1. RuTa<sub>2</sub>Te<sub>4</sub> in P-1, No. 2: r2SCAN+rVV10 nearest neighbours (Ru–Te) 2.69 Å, nearest neighbours (Ru–Ta) 2.73 Å
2. Zr2Fe in Pnma: DFT (r2SCAN) nearest neighbours (Zr–Fe) 2.65 Å
3. C<sub>15</sub>H<sub>18</sub>O<sub>7</sub> in P2<sub>1</sub>, No. 4: r2SCAN+rVV10 nearest neighbours (H–O) 0.98 Å, nearest neighbours (C–H) 1.08 Å, nearest neighbours (C–O) 1.21 Å, nearest neighbours (C–C) 1.33 Å
4. PdNi<sub>3</sub>Sr<sub>2</sub>As<sub>4</sub> in P-4m2, No. 115: DFT (r2SCAN) nearest neighbours (Ni–As) 2.41 Å, nearest neighbours (Pd–As) 2.53 Å, nearest neighbours (Sr–As) 3.22 Å